PET-MAD gives a (10-10) slab of ScS (scandium monosulfide) (space group P63/mmc, #194) an adsorption energy of intact NH3 from a machine-learned potential, with geometries optimized by the same potential of -1.25 eV.